Formula; Symmetry; Case; Theory; Remark; Result
Cu2Ti3O(001) slab; P4132; 6.6 Å thick film; PBEsol; -; N(E) within ~0.2 eV of EF 1.021 states/eV per atom
YSbS3(010) slab; P21/m; 8.1 Å thick film; r2SCAN+SOC; doubtful: it includes the strain energy of another functional's geometry; specific surface energy 0.5 J/m2